Crystal; Symmetry; Case; Theory; Remark; Result
AlH2(CH2CHCH2)* dissociation into AlH2* and CH2CHCH2* on the Al/Ni-terminated NiAl(110) surface; -; -; optB88-vdW//rev-vdW-DF2; the same calculation in rev-vdW-DF2 missed its lab check; "activation barrier relative to the adsorbed reactant 0.68 eV; ETS relative to the gas-phase reactant -1.39 eV"
initially bare Ir(111), after adsorbing 7.9 H per nm²; -; removal of one surface atom as IrH(g), 0.76 nm² cell; rev-vdW-DF2//r²SCAN+rVV10; "not checked against measurements; an upper bound"; energy required for removal at the least strongly held site found, any ligands being taken from the surface 8.03 eV
AlN(0001) with a mixed 3:1 NH2:NH3 termination, one group on every top Al atom; -; reaction N-H* + Si(nPr)(OMe)3 → N-Si(nPr)(OMe)2* + MeOH (Si(nPr)(OMe)3 = trimethoxy(propyl)silane), 1.00 nm² cell; r²SCAN+rVV10; the polar slab has an unscreened field; newly formed Si-N bond length in the product 1.71 Å
diamond cubic Si; -; interstitial Ge, charge +1, spin 1/2, about C3v symmetry, nucleus: Si with 4 Si at 2.34 to 2.49 Å and 1 Ge at 2.46 Å, 2.46 Å from the atom with the most spin, mean of 3 alike; r²SCAN on HSE06 geometries; "this charge is never the stable one; probably depends on the cell's size"; site spin magnetisation (Voronoi-cell integration) 0.036 electrons
layered hexagonal phase of GaN containing magnesium at 8.33% and hafnium at 8.33% of the cation sites, constrained to stay flat; -; stress-free, one quasi-random Ga40Mg4Hf4N48 cell; HSE06 on r²SCAN+rVV10 geometries; not checked against measurements; energy above the wurtzite phase 342.9 meV per formula unit
SiC; P63mc; (01-12) facet, 4H polytype, 16.5 Å slab, relaxed in the 1×1 cell, a cut that shares one atomic plane's atoms between the two sides, with C outermost on both sides, on one of the slab's two faces, for the C atom 0.49 Å below the outermost atom; r²SCAN; may depend on the slab's thickness; "vertical shift from the bulk lattice site (positive towards the vacuum) -0.12 Å; lateral atomic relaxation from the bulk-truncated position 0.09 Å; q_Bader -2.47 e; minimum C-Si distance 1.718 Å; local magnetic moment 0.00 μB"
an isolated pair of neutral Mg and Pd atoms; -; lowest electronic state found, relative to the separate atoms; scalar-relativistic CCSD(T); "not checked against measurements; less sure, as one determinant describes the pair poorly"; energy relative to the separated atoms at R = 0.6 Å 603.8 eV
scission of SiClI* into SiCl* and I* on Si-terminated MnP-type RhSi(011) (cell axes ordered b < a < c); -; -; RPBE//rev-vdW-DF2; not checked against measurements; reaction energy E_rxn, non-interacting separate adsorbates 0.00 eV
Si2H6 adsorbed on I-precovered (5.2 nm⁻²) Si-terminated NbSi2(10-12); -; 1.53 nm² cell; RPBE//rev-vdW-DF2; "the same calculation in rev-vdW-DF2 missed its lab check on clean surfaces; the surface itself rearranges; an adsorbed state may be short-lived; it may split as it lands; it binds differently on the clean surface"; E_ads − E_ads(clean surface), positive if weaker 0.58 eV
a Si vacancy near the interface of nitrided SiO2 on 4H-SiC(11-20); -; 2.2 Å into the 4H-SiC from interface 1; HISS; "one site in one model; shallow levels aren't counted; a nearby site is lower; a lower state of another sort isn't counted; the defect moves or rebonds away from this site; includes a wider rearrangement of the stack; a broken-symmetry spin state"; "stable charge state at the VBM of 4H-SiC 2 e; thermodynamically stable charge state with the Fermi level at the 4H-SiC CBM -3 e"
α-Al2O3; R-3c; interstitial W; HSE06; the guest may have taken a host atom's site; "W–O nearest-neighbour bond length for charge +5 1.84 Å; W–O nearest-neighbour bond length for charge +4 1.90 Å; W–O nearest-neighbour bond length for charge +3 2.01 Å"
gaseous CoCl2(SMe2)⁺; -; cation of: dichloro(dimethyl sulfide)cobalt; ωB97M-V//ωB97X-D3(BJ); a ground state's spin is unsure; ground-state spin multiplicity (2S + 1) 5
normal-density amorphous SiO2 generated by bond switching; -; reaction Si-O + H2O → Si-OH + H-O of one molecule with one Si-O bond, at one 1.62 Å bond picked for a low transition state, with the attacked Si bonded to 4 O, and the leaving O to 2 Si at an angle of 122° to the bond; rev-vdW-DF2 on r²SCAN+rVV10 geometries; "the same calculation in r2SCAN+rVV10 missed its lab check on reaction energies; the glass is a bond-switching model; the attacked bond doesn't fully break"; energy of the product minus that of the free molecule plus the empty glass -0.03 eV
monoclinic ZrO2, space group P21/c, doped with magnesium (3.12% of cation sites) and containing 1.56% compensating oxygen vacancies; -; clamped to the polar phase's (111) plane at +3% biaxial strain, in its own lowest orientation, one quasi-random Zr31MgO63 cell; PBEsol; "not checked against measurements; the polar phase is strongly distorted"; total energy relative to the ferroelectric orthorhombic (Pca2_1) film -50.5 meV per formula unit
Ti(CH3)Cp adsorbed on Si-terminated C49-TiSi2(021) (axes a < c < b); -; -; RPBE//rev-vdW-DF2; the same calculation in rev-vdW-DF2 missed its lab check; formation energy, ΔE_form, using solid Ti, CH4 gas and H2 gas as references 5.68 eV
gaseous Mo(CO)3(PMe3); -; name: tricarbonyl(trimethylphosphine)molybdenum; binary-encounter-Bethe (BEB) theory on Hartree-Fock orbitals with an ωB97M-V threshold; "not checked against measurements; Hartree-Fock's electronic state may differ from DFT's"; "total ionisation cross section σ_ion for 50 eV electrons 23.9 Å²; total ionisation cross section σ_ion for 70 eV electrons 25.6 Å²; total ionisation cross section σ_ion for 100 eV electrons 25.2 Å²; total ionisation cross section σ_ion for 200 eV electrons 20.5 Å²; total ionisation cross section σ_ion for 500 eV electrons 12.2 Å²; total ionisation cross section σ_ion for 1000 eV electrons 7.46 Å²"